Computed values

Calculations on the gas-phase reaction e + SiOCl → SiO + Cl⁺ + 2e with CCSD(T)//ωB97X-D3(BJ) (remark: not checked against measurements) yield a thermodynamic energy threshold E_thr at 0 K of 14.66 eV.
Calculations on the gas-phase reaction e + PCl2(SH) → PCl(SH) + Cl⁺ + 2e with CCSD(T)//ωB97X-D3(BJ) (remark: not checked against measurements) yield a thermodynamic energy threshold E_thr at 0 K of 16.10 eV.
Calculations on the gas-phase ion-pair formation e⁻ + Se(OH)(OiPr) → Se(OiPr)⁺ + OH⁻ + e⁻ with r2SCAN-D4//ωB97X-D3(BJ) (remark: not checked against measurements) yield a thermodynamic energy threshold E_thr at 0 K of 9.41 eV.
Calculations on the gas-phase dissociative electron attachment e⁻ + AlH(NHtBu) → AlH + NHtBu⁻ with ωB97M-V//ωB97X-D3(BJ) (remark: not checked against measurements) yield a thermodynamic energy threshold E_thr at 0 K of 1.90 eV.
Calculations on the gas-phase dissociative electron attachment e⁻ + AlCpMe2 → AlMe2 + Cp⁻ with ωB97M-V//ωB97X-D3(BJ) (remark: not checked against measurements) yield a thermodynamic energy threshold E_thr at 0 K of 1.73 eV.
Calculations on the gas-phase dissociative ionization e⁻ + AlMe2(OtBu) → AlMe2⁺ + OtBu + 2 e⁻ with r2SCAN-D4//ωB97X-D3(BJ) (remark: not checked against measurements) yield a thermodynamic energy threshold E_thr at 0 K of 11.07 eV.
With B2GP-PLYP-D3(BJ)//ωB97X-D3(BJ), we obtain for the gas-phase reaction e + AlCl(PH3) → Al(PH3) + Cl⁺ + 2e (remark: not checked against measurements) a thermodynamic energy threshold E_thr at 0 K of 17.85 eV.
Calculations on the gas-phase dissociative ionization e⁻ + SeO2Br2 → SeOBr2⁺ + O + 2 e⁻ with ωB97M-V//ωB97X-D3(BJ) (remark: not checked against measurements) yield a thermodynamic energy threshold E_thr at 0 K of 12.50 eV.
Calculations on gas-phase ion-pair production with cation rearrangement (e⁻ + C2F3Br → CFBrCF⁺ + F⁻ + e⁻) (parent molecule: bromotrifluoroethylene) with r2SCAN-D4//ωB97X-D3(BJ) (remark: not checked against measurements; a ground state's spin is unsure) yield a thermodynamic energy threshold E_thr at 0 K of 11.53 eV.
With PBE0-D3(BJ)//ωB97X-D3(BJ), we obtain for the gas-phase reaction e + TaH2Cl2 → TaHCl2 + H⁺ + 2e (remark: not checked against measurements) a thermodynamic energy threshold E_thr at 0 K of 16.51 eV.
Calculations on the gas-phase dissociative ionization e⁻ + RuCp(allyl)(CO) → Ru(allyl)(CO)⁺ + Cp + 2 e⁻ with ωB97M-V//ωB97X-D3(BJ) (remark: not checked against measurements) yield a thermodynamic energy threshold E_thr at 0 K of 11.25 eV.
Calculations on the gas-phase dissociative ionization e⁻ + MoO2Cl(OtBu) → MoOCl(OtBu) + O⁺ + 2 e⁻ with B2GP-PLYP-D3(BJ)//ωB97X-D3(BJ) (remark: not checked against measurements) yield a thermodynamic energy threshold E_thr at 0 K of 20.32 eV.
Calculations on the gas-phase ion-pair formation e⁻ + GeH2(tBu) → GeH2⁻ + tBu⁺ + e⁻ with PBE0-D3(BJ)//ωB97X-D3(BJ) (remark: not checked against measurements) yield a thermodynamic energy threshold E_thr at 0 K of 7.38 eV.
With B2GP-PLYP-D3(BJ)//ωB97X-D3(BJ), we obtain for the gas-phase dissociative ionization e⁻ + Hdmae → dmae⁺ (rearranged) + H + 2 e⁻ (parent molecule: 2-dimethylaminoethanol, dmae: 2-dimethylaminoethoxyl radical) (remark: this method's mean absolute error is over its lab check's limit) a thermodynamic energy threshold E_thr at 0 K of 9.15 eV.
With PBE0-D3(BJ)//ωB97X-D3(BJ), we obtain for the gas-phase ion-pair dissociation e⁻ + C3F6 → CF2CFCF2⁺ + F⁻ + e⁻ (parent molecule: hexafluoropropene) (remark: not checked against measurements) a thermodynamic energy threshold E_thr at 0 K of 9.41 eV.
Calculations on the gas-phase dissociative electron attachment e⁻ + AlCl2(StBu) → AlCl2 + StBu⁻ with B2GP-PLYP-D3(BJ)//ωB97X-D3(BJ) (remark: not checked against measurements) yield a thermodynamic energy threshold E_thr at 0 K of 1.85 eV.
Calculations on the gas-phase ion-pair formation e⁻ + Hf(NH2)(NMe2)2 → Hf(NMe2)2⁺ + NH2⁻ + e⁻ with B2GP-PLYP-D3(BJ)//ωB97X-D3(BJ) (remark: not checked against measurements) yield a thermodynamic energy threshold E_thr at 0 K of 9.33 eV.
With CCSD(T)//ωB97X-D3(BJ), we obtain for the gas-phase reaction e + ZrOBr2 → ZrBr2 + O⁺ + 2e (remark: not checked against measurements; a large triples correction) a thermodynamic energy threshold E_thr at 0 K of 21.23 eV.
With B2GP-PLYP-D3(BJ)//ωB97X-D3(BJ), we obtain for the gas-phase ion-pair formation e⁻ + GaHEt2 → GaHEt⁺ + C2H5⁻ + e⁻ (remark: not checked against measurements) a thermodynamic energy threshold E_thr at 0 K of 9.57 eV.
With CCSD(T)//ωB97X-D3(BJ), we obtain for the gas-phase ion-pair dissociation e⁻ + BCl2(NH3) → BCl(NH3)⁺ + Cl⁻ + e⁻ (remark: not checked against measurements) a thermodynamic energy threshold E_thr at 0 K of 7.35 eV.
Calculations on the gas-phase dissociative ionization e⁻ + B(allyl)Cl2 → BCl2⁺ + allyl + 2 e⁻ with ωB97M-V//ωB97X-D3(BJ) (remark: not checked against measurements) yield a thermodynamic energy threshold E_thr at 0 K of 11.09 eV.
Calculations on the gas-phase ion-pair dissociation e⁻ + PO2F → POF⁺ + O⁻ + e⁻ with r2SCAN-D4//ωB97X-D3(BJ) (remark: not checked against measurements) yield a thermodynamic energy threshold E_thr at 0 K of 15.03 eV.
With B2GP-PLYP-D3(BJ)//ωB97X-D3(BJ), we obtain for the PF3⁻ + Ir(CO) fragmentation channel in DEA to gaseous Ir(CO)(PF3) (remark: not checked against measurements) a thermodynamic energy threshold E_thr at 0 K of 2.27 eV.
Calculations on the RuF2⁺ + OH + 2e⁻ channel in electron ionization of gas-phase RuF2(OH) with ωB97M-V//ωB97X-D3(BJ) (remark: not checked against measurements) yield a thermodynamic energy threshold E_thr at 0 K of 12.70 eV.
Calculations on the gas-phase dissociative electron attachment e⁻ + Ru(EtCp)Et(CO)2 → Ru(EtCp)(CO)2⁻ + C2H5 with PBE0-D3(BJ)//ωB97X-D3(BJ) (remark: not checked against measurements) yield a thermodynamic energy threshold E_thr at 0 K of 0.38 eV.
With CCSD(T)//ωB97X-D3(BJ), we obtain for electron-impact dissociative attachment of GeHBr gas forming GeBr and H⁻ (remark: not checked against measurements) a thermodynamic energy threshold E_thr at 0 K of 2.05 eV.
With ωB97M-V//ωB97X-D3(BJ), we obtain for the gas-phase dissociative electron attachment e⁻ + HCOCl → HCO⁻ + Cl (remark: not checked against measurements) a thermodynamic energy threshold E_thr at 0 K of 3.19 eV.
Calculations on the gas-phase dissociative electron attachment e⁻ + TaEtCl2 → TaEtCl + Cl⁻ with ωB97M-V//ωB97X-D3(BJ) (remark: not checked against measurements; a ground state's spin is unsure) yield a thermodynamic energy threshold E_thr at 0 K of 1.08 eV.
With r2SCAN-D4//ωB97X-D3(BJ), we obtain for electron ionization of gaseous Co(SiCl3)(CO) with neutral loss of Co(CO) to leave SiCl3⁺ and 2 free electrons (remark: not checked against measurements) a thermodynamic energy threshold E_thr at 0 K of 10.72 eV.
With r2SCAN-D4//ωB97X-D3(BJ), we obtain for electron ionization of gaseous ZnH(OH) with neutral loss of ZnH to leave OH⁺ and 2 free electrons (remark: not checked against measurements) a thermodynamic energy threshold E_thr at 0 K of 17.23 eV.
With PBE0-D3(BJ)//ωB97X-D3(BJ), we obtain for the gas-phase ion-pair formation e⁻ + nBuSH → CH3CH2CH2CH2S⁺ (rearranged) + H⁻ + e⁻ (parent molecule: 1-butanethiol) (remark: not checked against measurements) a thermodynamic energy threshold E_thr at 0 K of 9.03 eV.
With r2SCAN-D4//ωB97X-D3(BJ), we obtain for the gas-phase ion-pair formation e⁻ + InMe(OH)2 → In(OH)2⁻ + CH3⁺ + e⁻ (remark: not checked against measurements) a thermodynamic energy threshold E_thr at 0 K of 10.22 eV.